First-principles data

formula  method  remark  ΔG_ads (harmonic approximation, 200 °C, 10 Pa) [eV]  ΔG_ads (harmonic approximation, 300 °C, 10 Pa) [eV]  ΔG_ads (harmonic approximation, 400 °C, 10 Pa) [eV]
HCOOH adsorbed on Mo(111)  rev-vdW-DF2  this method missed its lab check on binding energies  -0.48  -0.22  0.04